r2SCAN+rVV10 run on Sn2As2Se5 (space group #164), P-3m1 order with 29% unlike pairs finished: lattice constant a = 3.959 Å, lattice constant c = 16.30 Å, density = 5.868 g/cm³, mean distance to the nearest neighbour = 2.792 Å
r2SCAN run on CrRh3 (space group Pm-3m), +1.2% uniaxial strain along [111] finished: lattice constant a = 3.800 Å, density = 10.91 g/cm³, mean distance to the nearest neighbour = 2.675 Å, shortest distance from Cr to its first shell of neighbours = 2.675 Å, longest distance from Cr to its first shell of neighbours = 2.700 Å, mean transverse strain = -0.207 %
r2SCAN run on Ca2SnZnO4 (space group #10), at 16 GPa finished: lattice constant a = 5.778 Å, lattice constant b = 3.284 Å, lattice constant c = 5.462 Å, density = 5.569 g/cm³, mean distance to the nearest neighbour = 2.215 Å, mean distance from the Ca site to its 6 nearest neighbours = 2.320 Å
rev-vdW-DF2 run on H5NCl2 (space group #44) finished: lattice constant a = 5.492 Å, lattice constant b = 5.921 Å, lattice constant c = 6.820 Å, density = 1.347 g/cm³, mean distance to the nearest neighbour = 1.235 Å